Calculated properties

Compound	Case	Method	Remark	Ionisation energy I from bulk Ev (mean of top and bottom faces) [eV]
slab model of the orthorhombic Pca21 ZrO2 (110) surface (free-standing, 6 cation layers)	polar c axis, bare surfaces	HSE06 on r2SCAN+rVV10 geometries	this method missed its lab check; the k-mesh can miss a band edge	6.79